Simulation summary

XeF<sub>2</sub> on an otherwise clean Mo(110) surface (coverage 0.89 per nm², reacted: split into Xe (on Mo) and 2 × F (on Mo), 2 Xe-F bonds opened) was studied in r2SCAN+rVV10, where its shortest Xe(adsorbate)-Mo(surface) bond length equals 3.21 Å and its shortest F(adsorbate)-Mo(surface) bond length equals 2.13 Å.